Calculated properties

bare monoclinic-phase HfO2 (001) substrate, surface Hf atom (bonded to 4 O and 2 H; 0.8 Å below the adsorbate-free surface's top heavy atom) beside reacted SiHMe3 (split into C3H9Si (on Hf and O) and H (on Hf)), 0.95 nm⁻² coverage | PBEsol ΔSCF on r2SCAN+rVV10 geometries (remark: its lab check passed, but had no case like this; the surface is metastable, as it has a lower form; other products may be lower; less sure for a transition metal in a compound) | Hf 4f7/2 CLS relative to the substrate component 0.00 eV